First-principles data

r2SCAN+rVV10 predicts that Pt(111) grown on NbSb2(001), lattice match 4 has a work of separation of 4.12 J m-2, a shortest nearest-neighbour distance across the interface of 2.51 Å and a work function of Pt minus that of NbSb2 of 2.07 eV.
r2SCAN+rVV10 gives MoO3(100) grown on WO3(001) a work of separation of 0.320 J m-2, a shortest nearest-neighbour distance across the interface of 2.71 Å and an interface dipole Δ of 0.123 eV.
r2SCAN+rVV10 predicts that V3B4(110) grown on BaSnO3(100), lattice match 2 (remark: this method failed a lab check: work of separation) has a work of separation of 2.48 J m-2.
r2SCAN+rVV10 predicts that Pt(100) grown on TiAl(001), lattice match 4 has a work of separation of 6.39 J m-2, a shortest nearest-neighbour distance across the interface of 2.41 Å and a work function of Pt minus that of TiAl of 1.12 eV.
r2SCAN+rVV10 gives P42/mnm IrO2(110) on Fm-3m NaBr(100) (remark: this method failed a lab check: work of separation) a work of separation of 0.888 J m-2.
r2SCAN+rVV10 predicts that Ti3O(0001) grown on Mg3Sb2(10-11), lattice match 2 (remark: this method failed a lab check: work of separation) has a work of separation of 2.13 J m-2.
r2SCAN+rVV10 gives tetragonal ZrO2(001) grown on Si2N2O(110) a work of separation of 2.65 J m-2, a shortest nearest-neighbour distance across the interface of 1.66 Å and an interface dipole Δ of -0.446 eV.
r2SCAN+rVV10 gives BaO(100) grown on Ba3MgNb2O9(01-11) a work of separation of 2.92 J m-2, a shortest nearest-neighbour distance across the interface of 1.97 Å and an interface dipole Δ of -2.30 eV.
r2SCAN+rVV10 gives Pt(100) grown on PbCl2(100) (remark: this method failed a lab check: work of separation) a work of separation of 1.04 J m-2.
r2SCAN+rVV10 predicts that Cu2CdGeSe4(001) grown on ScF3(100) has a work of separation of 0.374 J m-2, a shortest nearest-neighbour distance across the interface of 2.29 Å and an interface dipole Δ of -0.191 eV.
r2SCAN+rVV10 gives BaF2(111) grown on Y3TaO7(110) a work of separation of 1.03 J m-2, a shortest nearest-neighbour distance across the interface of 2.11 Å and an interface dipole Δ of -1.46 eV.
r2SCAN+rVV10 gives Fm-3m Xe(100) on P-3m1 Mg3Sb2(10-11) a work of separation of 0.155 J m-2, a shortest nearest-neighbour distance across the interface of 3.33 Å and an interface dipole Δ of -0.500 eV.